Computed values

compound, space group, case, method, remark, activation energy for diffusion with a frozen-in vacancy concentration [eV]
ZrC, Fm-3m, "Bi migration by the vacancy mechanism, on C's site, paired with a vacancy of C", optB86b-vdW on r²SCAN geometries, the same calculation in r2SCAN missed its lab check, 3.40
NiAl, Pm-3m, "vacancy-assisted Sb migration, from substitutional Sb on the Ni sublattice plus an Ni vacancy, the most stable pair having Sb on an Al site", r2SCAN meta-GGA, this method missed its lab check; may not be converged with the cell's size; an upper bound, 1.84